1. Ba₄N₂IBr in R3̄m, rhombohedral: G0W0 with spin-orbit coupling computed energy band gap 2.08 eV
2. CaMgSn in Pnma, orthorhombic: DFT (r2SCAN) plasmonic figure of merit −ε′/ε″ at 633 nm 0.00, spectral reflectance at 633 nm 54 %, visible light transmittance of a film 10 nm thick 12 %, difference in reflectivity between polarization directions at a wavelength of 633 nm 5 points
3. CaMgSi in F-43m: r2SCAN+rVV10 net spin moment 0.00 μ_B/atom
4. cotunnite-type CaF₂: DFT (r2SCAN) E_form -4.21 eV/atom [measured: CaF2 (Fm-3m): formation enthalpy -1228 kJ/mol (298 K)]